Calculations on orthorhombic BaEr$_{2}$ZnO$_{5}$ (Pnma, No. 62) with r²SCAN (remark: of the electrons alone, at long wavelengths) yield a refraction index of 2.05 and a birefringence magnitude of 0.0184.

Calculations on CdCl2-type NiI$_{2}$ (at the r2SCAN+U+rVV10 geometry) with r²SCAN+U+rVV10 with independent particles and G0W0's gap, at long wavelengths yield a refraction index of 2.41 and a birefringence magnitude of 0.0967.

With PBE, we obtain for cubic perovskite KZnF$_{3}$ (remark: of the electrons alone, at long wavelengths) a refraction index of 1.54 and a birefringence magnitude of 0.000. Experiment gives KZnF3 (Pm-3m) a refractive index of 1.53 (at 589 nm).

With LDA, we obtain for KNO$_{3}$ phase II (remark: of the electrons alone, at long wavelengths) a refraction index of 1.51 and a birefringence magnitude of 0.183. Measurements on it find a refractive index of 1.335 (at 589 nm, lower of two listed indices) and a size of the birefringence of 0.17 (orthorhombic nitre, at 589 nm).

With B3LYP, we obtain for monoclinic BaTi$_{5}$O$_{11}$ (P2$_{1}$/c, No. 14) (remark: of the electrons alone, at long wavelengths) a refraction index of 2.23 and a birefringence magnitude of 0.0640.

With r²SCAN with independent particles and G0W0's gap, at 589 nm, we obtain for monoclinic MgGa$_{2}$S$_{4}$ (C2/c, No. 15) (structure from r2SCAN relaxation) a refraction index of 2.28 and a birefringence magnitude of 0.0575.

Calculations on BaHo2CuO5 (Pnma) with BLYP (remark: of the electrons alone, at long wavelengths) yield a refraction index of 2.50 and a birefringence magnitude of 0.538.

Calculations on cubic CaF$_{2}$ (Fm$\bar{3}$m, No. 225) with PBE (remark: of the electrons alone, at long wavelengths) yield a refraction index of 1.50 and a birefringence magnitude of 0.000. Experiment gives it a refractive index of 1.434 (average index). Experiment gives CaF2 (Fm-3m) a size of the birefringence of 0.0025 (evaporated film, from columnar microstructure, optic axis normal to film).